DFT results

Crystal  Space group  Functional  Static relative permittivity
MgGa(CN2)2(OH)  Cc  r2SCANh  9.1
tetragonal In2AlSb3  I-4m2, tetragonal  HSEsol  13.7
monoclinic MgZnIn4Ge2N8  Pm, monoclinic  r2SCANh  10.6
trigonal Mg3Al2N4  P-3m1, trigonal  DFT-HSE06  15.4